DFT results

Within HSE06+D3(BJ), monoclinic C10H6O6 in No. 15 (under 1.5 GPa) is found to have a calculated band gap of 3.1 eV.
Within PBE0-1/3, trigonal GeSb4Se7 in No. 164 (+1.5% uniaxial deformation along [1-100]) (remark: doubtful) is found to have a calculated smallest direct gap of 1.188 eV.